Formula	Symmetry	System	Theory	Remark	Result
tetragonal Si₇C	I-42m	-	r²SCAN	-	mean atomic volume 17.1 Å^3/atom
rhombohedral La₂NCl	R-3m	-	HSE06	without LO-TO splitting	ω_max(Γ) 367 cm-1
Pb5Sn3	R3m	-	HSE06	-	bulk elastic modulus 33 GPa
rhombohedral KMgZnBO₃Br₂	R3	-	r²SCAN	-	mean atomic volume 22.8 Å^3/atom
rhombohedral RbSbTe₂	R-3m	-	PET-OMat-S (machine-learned potential)	-	polycrystalline shear modulus in the Voigt-Reuss-Hill approximation 13.55 GPa; Young's modulus E in the Hill approximation 34.33 GPa; c11 45.26 GPa; c12 11.23 GPa; c13 17.33 GPa; c33 38.87 GPa
Ca2Al2Se5	P-3m1	+1.5% biaxial strain in the (0001) plane, other dimensions held	MACE-MPA-0+D3(BJ) (machine-learned potential)	-	lowest ω_opt(Γ) (< 0 if imaginary) 33.07 cm-1
orthorhombic Al₄TiGeO₁₀	Amm2	-	MACE-MPA-0 (machine-learned potential)	without LO-TO splitting	ω_max(Γ) 868 cm-1
monoclinic RuRh₅	P2/m	-	HSE06	-	calculated Eg 0.00 eV